Simulation summary

compound  space group  system  theory  remark  result
RbIrSbO6  P312  +5.4% shear strain between [11-20] and [0001]  vdW-DF-C09  -  DOS near E_F (about ±0.2 eV) 0.692 states/eV per atom; spin polarization near the Fermi level 34.18 %; maximum local spin moment 0.659 μ_B
Cs₂MnF₂I₄  I4/mmm, tetragonal  -  HSE06  -  magnetization M 0.33 μB/atom
La₂Al₂Pb₃Ge  P3m1, trigonal  -0.8% [112̄0] uniaxial strain  PBEsol  -  average strain perpendicular to the loading direction 0.334 %
Sc₃Hf₂N₄  R3̄m, rhombohedral  -0.5% [0001] uniaxial strain  r2SCAN  -  average strain perpendicular to the loading direction 0.075 %
Ti₆CoNi  P6̄m2, hexagonal  -  MACE-MPA-0 (machine-learned potential)  -  formation energy -0.03 eV per atom
TaFe  Pm3̄m, cubic  collinear uudd ordering  HSE06  doubtful  energy relative to the FM-initialized state 130.6 meV per Fe atom
Ge₃PO₄F₃  R3, rhombohedral  -  r2SCAN  doubtful: it includes the strain energy of another functional's geometry  formation energy -2.02 eV per atom
Ca₂HfTiO₆  I4/m, tetragonal  +1.6% [100] uniaxial strain  PBEsol  -  atomic volume 12.0 Å³ per atom